Computed values

## CaSn3Se4 [Pm]
r2SCAN+rVV10 results
bulk modulus: 40 GPa

## Ni6Ba8N7 [C2/c]
r2SCAN meta-GGA results
bulk modulus: 60 GPa